DFT results

KMo2S4 in P-1 | r²SCAN | theoretical density 3.99 g/cm3 | signed distance to the hull of all other phases (positive above) -34 meV atom⁻¹ | cohesive energy 4.49 eV/atom
Br3I3LaNaSn in P3 | r2SCAN+rVV10 | formation energy from the elements -1.46 eV/atom
Ba2O6SrTe in R-3 | a calculation of effective masses (r2SCAN on HSE06's structure, without spin-orbit coupling) | smallest principal effective mass of holes 3.97 m_e | hole effective mass in the heaviest direction 4.44 m_e | splitting between the top two valence bands at the VBM 0.64 eV | minimum energy separation to the next conduction band for states near the CBM 1.25 eV | minimum VB1–VB2 splitting over states near the VBM 0.07 eV
CuNdOTe in P4/nmm | GGA-PBE | theoretical density 7.24 g/cm3 | signed distance to the hull of all other phases (positive above) 25 meV atom⁻¹
PbPtSe2 in P-3m1 | HSE06 | formation energy from the elements -0.47 eV/atom
C2Lu4PbSb in Pmma | r2SCAN+rVV10, from the Fermi surface | average Drude plasma frequency 4.01 eV
Ge5I2Te4 in C2 | vdW-DF-cx | ferroelectric double-well depth 2.1 meV atom⁻¹ | polarisation switching energy barrier Eb 2.1 meV atom⁻¹
IO3PZn in P2_1 | r2SCAN+rVV10 | formation energy from the elements -1.81 eV/atom
TaTe2W in P-6 | r2SCAN, for the best-conducting or the mean polarisation | energy of the first plasmon for the polarisation of highest conductivity or averaged over polarisations 20.01 eV
Re2TiW in Fm-3m | r²SCAN | α_sol (flat surface) 39 % | quasi-static Q_LSPR (−ε1/ε2) at 633 nm 0.07 | reflectivity at 633 nm 59 % | luminous transmittance in daylight (10 nm film) 19 % | variation of reflectance R with polarisation at 633 nm 0 points | mean imaginary relative permittivity ε″ due to interband transitions in the 800–2500 nm range 46.9
3R-AgCrO2 | r2SCAN+U | site magnetic moment (max.) 2.47 μB | magnetization 0.00 T | energy of the lowest non-ferromagnetic order relative to the ferromagnetic state -4 meV per magnetic atom
HfN2SeZr in P-6m2, temperature: 300, mass of: Hf, mass: 91.2 | Boltzmann equation in r2SCAN, with Hf's mass set to 91.2 | wave-like tunneling fraction of the lattice thermal conductivity at 300 K from the Boltzmann transport equation in r2SCAN with the mass of one element altered 4 % | r2SCAN BTE 4ph share of heat-carrying phonon scattering at T = 300 K with mass substitution on one element 5 % | phonon mean free path at 50% cumulative lattice thermal conductivity at 300 K (BTE, r2SCAN, one element's mass changed) 39.3 nm
PtSeSn in R3 | r2SCAN, of the electrons alone, at long wavelengths | refractive index (RI) 4.550 | Δn 0.105
As2BaPt in Cmcm | GGA-PBEsol | phonon-limited TCR at 300 K 0.35 % per K
Al2GeLuSi in P3m1 | phonons alone in PBEsol, at 300 K | electron λ_mfp(300 K) 13.5 nm
BeI4Zn in I-4, temperature: 300, bands: hse06, carriers: holes, doping: 19 | r2SCAN's bands fitted to HSE06's (with spin-orbit coupling) | Eg used (HSE06+SOC) 3.96 eV
GePtZn in F-43m | r²SCAN | r2SCAN superconducting gap anisotropy on the Fermi surface 21 % | clean-limit coherence length (r2SCAN) 130 nm | clean-limit London penetration depth (r2SCAN) 37 nm | r2SCAN-calculated λ × mean-squared phonon energy 111 meV² | Allen–Dynes logarithmic average frequency 5.3 meV
O9Sr3W2 in R-3 | a learned potential, harmonic, on a structure that the potential relaxed and DFT didn't | MLIP-predicted lowest ω_opt(Γ) (< 0 if imaginary) 47 cm^-1 | highest Γ-point phonon frequency without LO-TO splitting (machine-learning potential) 876 cm^-1 | lowest vibrational wavenumber among modes that double the unit cell (machine-learned force field, negative when imaginary) -32 cm^-1 | most negative phonon frequency (MLIP, 0 if no imaginary modes) -32 cm^-1 | MLIP maximum phonon frequency 877 cm^-1
BaCdIn2Pb in I4mm | r²SCAN | theoretical density 7.34 g/cm3 | signed distance to the hull of all other phases (positive above) 29 meV atom⁻¹ | cohesive energy 2.58 eV/atom | density of states at the Fermi energy 0.25 per eV per atom
Ga4GeSiTe2 in P-42c | the Wannier-Mott model (on r2SCAN's masses and permittivity) | exciton Bohr radius (Wannier-Mott model) 57.1 angstrom | exciton binding energy in the hydrogenic Wannier model 0.010 eV
Bi2F5HgSn in P-1 | r²SCAN | cell volume per atom 20.1 Å³/atom
Cs2TeO3 in P-3m1 | r²SCAN | formation energy from the elements -1.61 eV/atom
Sr3CaHfO6 in R-3c | r²SCAN | theoretical density 5.75 g/cm3 | signed distance to the hull of all other phases (positive above) 43 meV atom⁻¹ | cohesive energy 6.09 eV/atom
Mn4SSe3 in Pm-3m | r2SCAN+rVV10 | electron band mass 1.36 m_e